Simulation summary

We ran ωB97M-V//ωB97X-D3(BJ) on gaseous Si(OMe)2(OiPr) (name: isopropoxodimethoxosilicon) and found that its silicon 3p content of the orbital containing the added electron in the relaxed negative ion is 39 %, its silicon 3s content of the orbital containing the added electron in the relaxed negative ion is 30 %, its oxygen 2p content of the orbital containing the added electron in the relaxed negative ion is 20 %, its carbon 2p content of the orbital containing the added electron in the relaxed negative ion is 5 % and its RMS orbital radius of the additional electron in the relaxed negative ion is 1.8 Å.

We ran ωB97M-V//ωB97X-D3(BJ) on gaseous SiH(OEt) (name: ethoxohydridosilicon) and found that its silicon 3p content of the orbital containing the added electron in the relaxed negative ion is 88 %, its oxygen 2p content of the orbital containing the added electron in the relaxed negative ion is 7 %, its proportion of the added electron's orbital lying outside the occupied shells of the free atoms at the optimized anion geometry is 5 % and its RMS orbital radius of the additional electron in the relaxed negative ion is 2.3 Å.

We ran ωB97M-V//ωB97X-D3(BJ) on gaseous SiF2(NHMe) (name: difluoro(methylamido)silicon) and found that its silicon 3p content of the orbital containing the added electron in the relaxed negative ion is 39 %, its silicon 3s content of the orbital containing the added electron in the relaxed negative ion is 34 %, its fluorine 2p content of the orbital containing the added electron in the relaxed negative ion is 11 %, its nitrogen 2p content of the orbital containing the added electron in the relaxed negative ion is 5 %, its proportion of the added electron's orbital lying outside the occupied shells of the free atoms at the optimized anion geometry is 4 % and its RMS orbital radius of the additional electron in the relaxed negative ion is 1.7 Å.

When gaseous Si(NH2)(OMe) (name: amido(methoxo)silicon) is calculated with ωB97M-V//ωB97X-D3(BJ) (remark: more diffuse functions might bind the anion more; the ion is at best metastable), the silicon 3p content of the orbital containing the added electron in the relaxed negative ion is 86 %, the oxygen 2p content of the orbital containing the added electron in the relaxed negative ion is 6 %, the proportion of the added electron's orbital lying outside the occupied shells of the free atoms at the optimized anion geometry is 5 % and the RMS orbital radius of the additional electron in the relaxed negative ion is 2.3 Å.

We ran ωB97M-V//ωB97X-D3(BJ) on gaseous Si(vinyl) (name: vinylsilicon) and found that its silicon 3p content of the orbital containing the added electron in the relaxed negative ion is 96 % and its RMS orbital radius of the additional electron in the relaxed negative ion is 2.0 Å.

We ran ωB97M-V//ωB97X-D3(BJ) on gaseous Si(O)HMe (name: hydrido(methyl)oxosilicon) and found that its silicon 3p content of the orbital containing the added electron in the relaxed negative ion is 45 %, its oxygen 2p content of the orbital containing the added electron in the relaxed negative ion is 20 %, its silicon 3s content of the orbital containing the added electron in the relaxed negative ion is 13 %, its hydrogen 1s content of the orbital containing the added electron in the relaxed negative ion is 8 %, its proportion of the added electron's orbital lying outside the occupied shells of the free atoms at the optimized anion geometry is 10 % and its RMS orbital radius of the additional electron in the relaxed negative ion is 1.9 Å.

We ran ωB97M-V//ωB97X-D3(BJ) on gaseous SiH2ClBr (name: bromochlorosilane) and found that its silicon 3p content of the orbital containing the added electron in the relaxed negative ion is 44 %, its bromine 4p content of the orbital containing the added electron in the relaxed negative ion is 19 %, its silicon 3s content of the orbital containing the added electron in the relaxed negative ion is 18 %, its chlorine 3p content of the orbital containing the added electron in the relaxed negative ion is 14 % and its RMS orbital radius of the additional electron in the relaxed negative ion is 2.1 Å.

When gaseous Te(SiH3)2 (name: bis(silyl)tellurium) is calculated with ωB97M-V//ωB97X-D3(BJ), the silicon 3p content of the orbital containing the added electron in the relaxed negative ion is 39 %, the tellurium 5p content of the orbital containing the added electron in the relaxed negative ion is 37 %, the silicon 3s content of the orbital containing the added electron in the relaxed negative ion is 14 %, the hydrogen 1s content of the orbital containing the added electron in the relaxed negative ion is 7 % and the RMS orbital radius of the additional electron in the relaxed negative ion is 2.5 Å.

We ran ωB97M-V//ωB97X-D3(BJ) on gaseous SiH2FCl (name: chlorofluorosilane) (remark: the ion is at best metastable) and found that its silicon 3p content of the orbital containing the added electron in the relaxed negative ion is 52 %, its silicon 3s content of the orbital containing the added electron in the relaxed negative ion is 18 %, its chlorine 3p content of the orbital containing the added electron in the relaxed negative ion is 16 %, its fluorine 2p content of the orbital containing the added electron in the relaxed negative ion is 7 % and its RMS orbital radius of the additional electron in the relaxed negative ion is 1.9 Å.